Simulation summary

We ran r2SCAN on PBEsol geometries on randomly placed In atoms on Al sites in CuAl2 [I4/mcm] (6.2 per 100 lattice sites, or 9% of the Al sites) and found that its approximate percentage of the projected density of states at E_F on Cu atoms is 49 %, its approximate percentage of the projected density of states at E_F on Al atoms is 37 % and its approximate percentage of the projected density of states at E_F on In atoms is 14 %.
We ran DFT (PBEsol) on randomly placed Os atoms on Si sites in OsSi [Pm-3m] (6.1 per 100 lattice sites, or 12% of the Si sites, begun with parallel moments) (remark: relaxed without spin) and found that its approximate percentage of the projected density of states at E_F on Si atoms is 8 % and its approximate percentage of the projected density of states at E_F on Os atoms is 92 %.
When randomly distributed O interstitials in orthorhombic TiSi [#62] (c = 12.0/100 per lattice site) is calculated with r2SCAN on PBEsol geometries (remark: a cell changed shape, which a film might not allow), the approximate percentage of the projected density of states at E_F on Ti atoms is 90 %, the approximate percentage of the projected density of states at E_F on Si atoms is 7 % and the approximate percentage of the projected density of states at E_F on O atoms is 3 %.
When randomly placed Cl atoms on Si sites in Ni2Si [Pnma] (6.2 per 100 lattice sites, or 19% of the Si sites) is calculated with r2SCAN on PBEsol geometries (remark: many defects may have changed form on relaxing), the approximate percentage of the projected density of states at E_F on Si atoms is 5 %, the approximate percentage of the projected density of states at E_F on Ni atoms is 92 % and the approximate percentage of the projected density of states at E_F on Cl atoms is 3 %.
When Co50Ta50 in amorphous form (melt-quenched, collinear ferromagnetic initialisation) is calculated with DFT (PBEsol) (remark: a learned potential made the glass), the approximate fractional Co character of the projected DOS at ε_F is 58 % and the approximate fractional Ta character of the projected DOS at ε_F is 42 %.